When the etch step (*Si)CF3 + HF(g) → *SiF + CHF3(g) (HF breaking the last C-Si back bond; once the site has reacted with 2 F2; C in place of the reacting Si atom) on F/Si(100)-(2×1) with F-Si-Si-F dimers (A_cell = 1.18 nm²) is calculated with r²SCAN+rVV10 (remark: its k-points omit Γ, so the gap may be too wide; may include the relief of strain in an etched pit), the highest occupied level of the slab (after the step, with any gaseous product gone, relative to vacuum) is -6.84 eV and the lowest unoccupied level of the slab (after the step, with any gaseous product gone, relative to vacuum) is -5.28 eV.